[PET-MAD-S 1.6 (machine-learned potential)] ordered In0.5Al0.5N (P3m1), 10 GPa: cell volume per atom = 12.2 Å³ per atom